First-principles data

crystal	symmetry	case	method	workfunction [eV]
hexagonal MgRuAs (10$\bar{1}$0) surface	P$\bar{6}$2m	slab thickness = 5.8 Å	DFT-LDA	4.43